{"compound": "Y₂Si₂O₇ with an amorphous structure", "system": "reaction Y-O + NH3 → Y-NH2 + H-O of one molecule with one Y-O bond, pristine state, typical 2.3 Å bond, attacked Y [7 O], leaving O [4 Y, 98°, 105° and 125° to the bond]", "method": "r2SCAN+rVV10", "remark": "a learned potential made the glass", "net atomic charge on the attacked Y (Bader) [e]": 2.22, "Bader effective charge of the departing O atom [e]": -1.41}
{"compound": "amorphous Y2O3", "system": "reaction Y-O + H2 → Y-H + H-O of one molecule with one Y-O bond, at one 2.28 Å bond picked for a low product, with the attacked Y bonded to 6 O, and the leaving O to 4 Y at angles of 89°, 100° and 134° to the bond, with the molecule beside it, before it reacts", "method": "r2SCAN+rVV10", "remark": "a learned potential made the glass", "net atomic charge on the attacked Y (Bader) [e]": 2.16, "Bader effective charge of the departing O atom [e]": -1.45, "net atomic charge of the molecule's attacking H from Bader analysis [e]": -0.06, "net Bader charge on the transferring H [e]": 0.01}